Calculated properties

Calculations on SrSiO3 in Pm-3m (-2.4% uniaxial strain along [110]) with PET-MAD-S 1.6 (machine-learned potential) yield an energy relative to the unstrained cell of 7.642 meV/atom and a uniaxial stress, positive in tension of -10.58 GPa.

Calculations on BaScSe2F in P4/mmm (on the lattice of BaScS2F) with LAK yield a calculated smallest direct gap of 1.712 eV.

Calculations on TaNiSi in P-62m (on the lattice of ZrNiSi) with HSE12s+SOC yield a calculated band gap of 0.00 eV.

With HISS, we obtain for ordered Pt3Si1.5Ge0.5 in C2/m a density of states within about 0.4 eV of the Fermi level of 0.261 states/eV per atom and an energy of mixing from Pt3Ge2 and Pt3Si2 in the Cmcm structure of -1.962 meV/atom.

Calculations on LaSc2Cu in P4mm with PBEsol yield a lowest optical phonon at the zone centre (negative if imaginary) of 77.70 cm⁻¹.

With HSE06, we obtain for ordered Sn0.125Ge0.125Si0.75 in Cm a calculated band gap of 0.78 eV.

With rev-vdW-DF2, we obtain for PbGeP2 in I-42d a volume of 24.5 Å³/atom.

Calculations on AuZrCl6 in P-1 with rVV10 yield a density of states within about 0.2 eV of the Fermi level of 0.588 states/eV per atom.